Formula  Symmetry  Theory  Atomic volume [Å3/atom]
TaCr2C  Cmmm  PET-OMat-S (machine-learned potential)  12
hexagonal NaGeP  P63mc  DFT-PBEsol  21